Simulation summary

AlAu (P2_13, no. 198) was studied in PBEsol, where its volume equals 16.4 Å3/atom.
Within rVV10, PdGe2TeS4Se (P1, no. 1) is found to have a frequency of the lowest Γ-point optical mode (negative values denote imaginary frequencies) of 73.44 1/cm.
Within r2SCAN, MgO (P6_3mc, no. 186) (on the lattice of ZnO) is found to have a frequency of the lowest Γ-point optical mode (negative values denote imaginary frequencies) of 48.71 1/cm.
RhNiBaP2 (I-4m2, no. 119) was studied in PBEsol+DMFT, where its largest long-lived d-shell local moment in the paramagnetic state equals 0.106 Bohr magnetons, its largest instantaneous d-shell magnetic moment equals 1.190 Bohr magnetons and its quasiparticle mass enhancement equals 1.163.